{"formula": "LiGaS2", "sg": "Pmmm", "xc": "PBEsol", "remark": "without LO-TO splitting", "highest-frequency Γ mode without LO–TO splitting [1/cm]": 355}
{"formula": "Ba2CdGeO5", "sg": "Pmm2", "xc": "MACE-MPA-0 (machine-learned potential)", "remark": "without LO-TO splitting", "highest-frequency Γ mode without LO–TO splitting [1/cm]": 743}